Calculated properties

Q: What does DFT-r2SCAN give for missing O atom near the interface of amorphous Hf₀.₅Zr₀.₅O₂ with amorphous SiO₂ (within a-Hf₀.₅Zr₀.₅O₂, 5.6 Å beyond interface 1, first shell of 3 Zr) (remark: one site in one model; the glass itself may hold the carrier; not converged with the cell's size; the same calculation in HSE06 missed its lab check)?
A: The (0/-1) charge transition level above the VBM of amorphous Hf₀.₅Zr₀.₅O₂ is 3.76 eV and the (-1/-2) charge transition level above the VBM of amorphous Hf₀.₅Zr₀.₅O₂ is 3.98 eV.